Computed values

crystal & symmetry & system & functional & remark & result \\
\hline
orthorhombic Co1 Hf4 Ru3 & Pmmm & - & optPBE-vdW & - & computed band gap 0.00 eV \\
tetragonal As1 Cd1 Co2 P1 & I4mm & - & r2SCAN & - & computed band gap 0.00 eV \\
cubic Ag1 Pd1 Y2 & Fm$\bar{3}$m & - & r2SCAN+SOC & - & density of states within about 0.2 eV of the Fermi level 0.673 states/eV per atom \\
cubic As2 Ba4 S1 & Fd$\bar{3}$m & cell parameters taken from Ba$_4$P$_2$S & r2SCAN & - & Poisson's ratio (Hill average) 0.436 \\
tetragonal Bi2 La1 Mg1 & I4/mmm & - & PBEsol & - & computed band gap 0.00 eV \\
hexagonal Al1 C2 Cr2 Zr1 & P6$_3$/mmc & cell parameters taken from TiCr$_2$AlC$_2$ & PBEsol & - & bulk modulus 280 GPa \\
orthorhombic Ni5 Pd5 V2 & Pmmm & - & PET-OMat-S (machine-learned potential) & - & shear modulus (Hill average) 80.29 GPa; Young's modulus (Hill average) 209.8 GPa; Poisson's ratio (Hill average) 0.307; longitudinal speed of sound in a polycrystal 5.407 km/s; transverse speed of sound in a polycrystal 2.855 km/s; elastic Debye temperature 403.8 K \\
trigonal Br6 La1 Na1 Pb1 & P3 & - & r2SCAN & - & bulk modulus 32 GPa \\
monoclinic Co1 S5 U2 & C2/c & +3% (001) biaxial strain & HSE06 & - & volume 20.5 Å³/atom \\
Cd2HgZn2Te5 & I-4m2 & - & PBEsol & - & hole mass (harmonic mean over directions) 0.105 m_e; shear modulus (Hill average) 16.93 GPa; Young's modulus (Hill average) 45.12 GPa; elastic constant C11 71.89 GPa; elastic constant C12 24.53 GPa \\
Pd2Ni2SnGe & C2/m & - & r2SCAN & - & volume 14.7 Å³/atom \\
rhombohedral Au1 Cu3 Sn6 & R$\bar{3}$m & ε_[0001] = -1%, uniaxial & r2SCAN & - & density of states within about 0.2 eV of the Fermi level 0.382 states/eV per atom; energy relative to the unstrained cell 0.560 meV/atom; uniaxial stress, positive in tension -0.851 GPa \\
rhombohedral In1 O1 Sc2 & R$\bar{3}$m & - & HSE06 & - & computed band gap 0.00 eV \\
monoclinic Ge1 O6 Pd2 & C2/m & - & SevenNet-0 (machine-learned potential) & doubtful: it includes the strain energy of another functional's geometry & energy of formation -0.64 eV/atom \\
BaAgSeF & P4/nmm & - & PBEsol & - & lattice constant a 4.302 Å; lattice constant c 9.273 Å; density 6.642 g/cm³; mean distance to the nearest neighbour 2.675 Å \\
trigonal S2 Se2 Ti1 W1 & P$\bar{3}$m1 & +0.5% (0001) biaxial strain & HSE06+D3(BJ) & - & density of states within about 0.4 eV of the Fermi level 0.151 states/eV per atom; energy relative to the unstrained cell 0.735 meV/atom; mean in-plane stress, positive in tension 1.268 GPa \\
Li2LaYS4 & I-4m2 & on the lattice of Li2YLuS4 & r2SCAN & - & onset of strong absorption (10 per μm) 3.114 eV; reflectance at 589 nm 20.64 %; refractive index at 589 nm 2.665; extinction coefficient at 589 nm 0.000; refractive index at 193 nm 2.450; extinction coefficient at 193 nm 1.314 \\
monoclinic Re1 S4 Te4 W3 & Pm & - & SOGGA & - & density of states within about 0.4 eV of the Fermi level 0.246 states/eV per atom \\
Sr3Fe2O4F2 & I4/mmm & - & PET-OMat-S (machine-learned potential) & - & lowest optical phonon at the zone centre (negative if imaginary) -74.66 cm⁻¹ \\
monoclinic Ga1 Hf1 N4 Zr2 & P2/m & cell parameters taken from ScHfZr$_2$N$_4$ & r2SCAN & - & bulk modulus 214 GPa \\
tetragonal ordered Cd$_{0.25}$Hg$_{0.75}$Te & I$\bar{4}$2m & +1% (100) biaxial strain & PET-OMAD-S (machine-learned potential) & - & volume 34.7 Å³/atom \\
TaNb3Ni8Cu4 & Fmm2 & at 2.5 GPa & r2SCAN & - & density of states within about 0.4 eV of the Fermi level 0.574 states/eV per atom \\
YCuZnGa2 & I4mm & - & PET-OMat-S (machine-learned potential) & without LO-TO splitting & top optical phonon 250 cm-1 \\
tetragonal Cu2 Pt1 Sc2 & I4/mmm & ε_[110] = -2.4%, uniaxial & r2SCAN & - & mean transverse strain 0.682 % \\